{"compound": "C4 Hf3 Ti1", "space_group": "Pm-3m", "method": "HSE03", "volume per atom [Å3/atom]": 11.9}
{"compound": "HfAlC2", "space_group": "P4/mmm", "system": "+2.4% uniaxial strain along [001]", "method": "HISS", "volume per atom [Å3/atom]": 11.5}
{"compound": "Ag1 Cu2 Sn2", "space_group": "P-3m1", "method": "optB88-vdW", "volume per atom [Å3/atom]": 20.5}
{"compound": "Bi1 I6 In1 Na2", "space_group": "R3", "method": "PET-OMAD-S (machine-learned potential)", "volume per atom [Å3/atom]": 40.5}
{"compound": "KZn2BSe3Cl2", "space_group": "R32", "method": "r2SCAN", "volume per atom [Å3/atom]": 26.5}
{"compound": "WRu2Ni", "space_group": "I4/mmm", "method": "r2SCAN", "volume per atom [Å3/atom]": 13.4}
{"compound": "Cd3 S2 Te4 Zn3", "space_group": "Cm", "method": "r2SCAN", "volume per atom [Å3/atom]": 28.5}
{"compound": "C2 Hf1 Nb1", "space_group": "P-6m2", "method": "HSE06", "volume per atom [Å3/atom]": 13.8}
{"compound": "At1 I3", "space_group": "Cmc2₁", "method": "rVV10", "volume per atom [Å3/atom]": 44.4}
{"compound": "Nb1 Ta3 W4", "space_group": "Cmmm", "method": "PET-MAD-S 1.6 (machine-learned potential)", "volume per atom [Å3/atom]": 16.9}
{"compound": "Sr4AsP11", "space_group": "P1", "method": "HSE06", "volume per atom [Å3/atom]": 24.0}
{"compound": "S3 Se1 V1 Zr1", "space_group": "Cm", "method": "optPBE-vdW", "volume per atom [Å3/atom]": 21.7}